r²SCAN gives a (010)-oriented surface of FeB-type YNi (6.1 Å film) (remark: doubtful: it includes the strain energy of another functional's geometry) a surface energy γ of 1.39 J/m².

MEAM (force field) predicts that the (100) surface of B11 ZrAg (P4/nmm) (5.2 Å film) has a surface energy γ of 1.98 J/m².

GGA-PBE predicts that the (0001) surface of Mn3Sn (P63/mmc) (8.5 Å film) (remark: doubtful: it includes the strain energy of another functional's geometry) has a surface energy γ of 1.49 J/m².

rSCAN gives the (001) surface of rock-salt MgSe (Fm-3m) (8.2 Å film) a surface energy γ of 0.40 J/m².

optB88-vdW predicts that a (11-20)-oriented surface of PbSiGe₂ (P3m1, #156) (4.1 Å film) has a surface energy γ of 0.62 J/m².

PET-MAD-S 1.6 (machine-learned potential) gives the (10-11) surface of In (R-3m) (8.6 Å film) a surface energy γ of 0.32 J/m². In the lab, In (I4/mmm) shows a mean surface energy of 0.674 J/m² (high temperature, near melting point).

PET-OMat-S (machine-learned potential) gives a (0001)-oriented surface of VGe₂ (P6₂22, #180) (4.4 Å film) a surface energy γ of 1.26 J/m².

GGA-PBEsol predicts that the (010) surface of Ba2Bi3 (Immm) (3.9 Å film) has a surface energy γ of 0.55 J/m².

GGA-PBEsol predicts that the (111) surface of Au3Zn (Pm-3m) (4.6 Å film) has a surface energy γ of 0.89 J/m².

MACE-MPA-0 (machine-learned potential) predicts that a (001)-oriented surface of Ta₂C (Fd-3m, #227) (8.8 Å film) has a surface energy γ of 2.60 J/m².

SevenNet-l3i5 (machine-learned potential) gives a (11-20)-oriented surface of NbMoAs₂ (P-6m2, #187) (6.3 Å film) a surface energy γ of 0.84 J/m².

PET-OMAD-S (machine-learned potential) gives a (100)-oriented surface of ordered Mg₀.₂Hg₀.₈Te (I-4m2, #119) (6.9 Å film) a surface energy γ of 0.21 J/m².

GGA-PBEsol predicts that a (010)-oriented surface of TiSi (Cmmm, #65) (10.5 Å film) (remark: doubtful: it includes the strain energy of another functional's geometry) has a surface energy γ of 1.42 J/m².

GGA-PBEsol predicts that a (100)-oriented surface of PtPdSi₂ (Pmn2₁, #31) (3.5 Å film) has a surface energy γ of 1.43 J/m².

GGA-PBE gives the (11-20) surface of PdTeSe (P3m1) (4.0 Å film) a surface energy γ of 0.35 J/m².

GGA-PBEsol predicts that the (110) surface of B2 WMo (Pm-3m) (13.3 Å film) has a surface energy γ of 3.35 J/m².

LDA gives the (111) surface of fluorite-type CoSi2 (Fm-3m) (15.3 Å film) a surface energy γ of 1.77 J/m².

PET-OMAD-S (machine-learned potential) predicts that a (100)-oriented surface of ZrMoTe₈ (P422, #89) (6.5 Å film) has a surface energy γ of 0.20 J/m².

PET-MAD-S 1.6 (machine-learned potential) predicts that a (100)-oriented surface of Pb₄SnS₄Se (I4mm, #107) (8.5 Å film) has a surface energy γ of 0.22 J/m².

MACE-MPA-0+D3(BJ) (machine-learned potential) predicts that a (11-20)-oriented surface of InScO₃ (P3m1, #156) (10.1 Å film) has a surface energy γ of 1.71 J/m².

PET-OMAD-S (machine-learned potential) gives the (11-20) surface of wurtzite ZnTe (P63mc) (4.2 Å film) a surface energy γ of 0.26 J/m². As measured, ZnTe (F-43m) has a surface energy of 0.56 J/m² ((110) face, fracture energy, fracture experiments).

revPBE+D3(BJ) gives a (110)-oriented surface of ordered Mg₀.₈Zn₀.₂O (I4/mmm, #139) (8.5 Å film) (remark: doubtful: it includes the strain energy of another functional's geometry) a surface energy γ of 1.64 J/m².

PBE+rVV10L predicts that a (0001)-oriented surface of 4H-Ag (7.1 Å film) has a surface energy γ of 1.00 J/m². In experiments on Ag (Fm-3m), the mean surface energy is 1.14 J/m² (crystal-vapour).

LAK predicts that the (001) surface of BiAsO4 (I41/a) (11.6 Å film) (remark: doubtful: it includes the strain energy of another functional's geometry) has a surface energy γ of 0.65 J/m².

GGA-PBEsol predicts that a (100)-oriented surface of beta-NiAs₂ (4.7 Å film) (remark: doubtful: it includes the strain energy of another functional's geometry) has a surface energy γ of 1.61 J/m².

PET-OMat-S+D3(BJ) (machine-learned potential) predicts that the (001) surface of Na3AsS4 (P-421c) (10.8 Å film) has a surface energy γ of 0.46 J/m².

PBE+D3 predicts that a (11-20)-oriented surface of ordered In₀.₅Ga₀.₅P (P3m1, #156) (6.0 Å film) (remark: doubtful: it includes the strain energy of another functional's geometry) has a surface energy γ of 0.76 J/m².

GGA-PBEsol predicts that a (100)-oriented surface of InAl₂SbAs₂ (Imm2, #44) (6.3 Å film) has a surface energy γ of 0.67 J/m².

LDA gives a (001)-oriented surface of ZrNi₄As₂ (P4₂/mnm, #136) (9.3 Å film) (remark: doubtful: it includes the strain energy of another functional's geometry) a surface energy γ of 2.12 J/m².

r2SCAN+SOC predicts that the (10-10) surface of TaN (P63/mmc) (10.2 Å film) (remark: doubtful: it includes the strain energy of another functional's geometry) has a surface energy γ of 2.39 J/m².

r²SCAN gives a (10-10)-oriented surface of Cu₂InAlO₄ (P-3m1, #164) (10.6 Å film) a surface energy γ of 0.59 J/m².

GGA-PBE gives a (001)-oriented surface of TiSiGe (P2/c, #13) (12.0 Å film) (remark: doubtful: it includes the strain energy of another functional's geometry) a surface energy γ of 1.60 J/m².